| Formula | Symmetry | Case | Method | Remark | Result |
|---|---|---|---|---|---|
| 1T-silicon ditelluride | No. 164 | uniaxial strain ∥ [11-20]: -2% | HSE06+D3(BJ) | - | density of states N(E) averaged over approximately E_F ± 0.2 eV 0.301 states/eV per atom; average electron speed at the Fermi level 5.986 10⁵ m/s; total energy per atom referenced to zero strain 1.404 meV atom⁻¹; longitudinal stress in uniaxial tension (+) or compression (−) -1.186 GPa |
| Ga2RhSc3 | No. 123 | - | MS2 | doubtful: it includes the strain energy of another functional's geometry | enthalpy of formation -0.76 eV per atom |
| AlAu2Zn | No. 8 | - | r2SCAN | - | enthalpy of formation -0.28 eV per atom |
| SnCdCu2Te4 | No. 121 | uniaxial strain ∥ [001]: +1.6% | HSE06 | - | volume 30.6 Å^3/atom |
| AlGaAg2O4 | No. 58 | - | PBEsol | - | lowest zone-centre optic mode frequency (negative when imaginary) 42.66 cm-1 |
| ordered Hf0.5Ti1.5Al | No. 164 | - | PBEsol | - | enthalpy of formation -0.32 eV per atom |
| La2YMoO6 | P1 | - | CHGNet 0.3.0 (machine-learned potential) | not the ground state | speed of sound (shear waves, polycrystal) 2.041 km/s; elastic-constant Debye temperature T_D 272.5 K |
| Rh2Cr | No. 194 | +2% biaxial strain parallel to (11-20) | SevenNet-l3i5 (machine-learned potential) | - | volume 13.8 Å^3/atom |
| Zn2NaKP2 | No. 99 | at the lattice parameters of RbNaZn2P2 | PBEsol | - | calculated min. direct gap 0.511 eV |
| Mg2Sr2SiGe | No. 99 | uniaxial strain ∥ [110]: -0.75% | r2SCAN | - | density of states N(E) averaged over approximately E_F ± 0.2 eV 0.045 states/eV per atom; total energy per atom referenced to zero strain 0.384 meV atom⁻¹; longitudinal stress in uniaxial tension (+) or compression (−) -0.635 GPa |
| ScYAl2N4 | P2/m | - | PBEsol | - | volume 10.5 Å^3/atom |
| GaZn2AuBa | No. 44 | at p = 2 GPa | MACE-MPA-0 (machine-learned potential) | - | volume 22.3 Å^3/atom |
| AlAgSiSe4 | No. 82 | - | r2SCAN | - | lowest zone-centre optic mode frequency (negative when imaginary) 50.52 cm-1 |
| RuPdAs | F-43m | - | PET-OMat-S (machine-learned potential) | - | volume 16.2 Å^3/atom |
| Ni2NbSi3 | No. 115 | at the lattice parameters of VNi2Si3 | HSE06 | - | lowest zone-centre optic mode frequency (negative when imaginary) 155.7 cm-1 |
| K2TeBr4 | No. 139 | at the lattice parameters of K2TeI4 | r2SCAN | without LO-TO splitting | highest optical phonon frequency at Γ 150 cm-1 |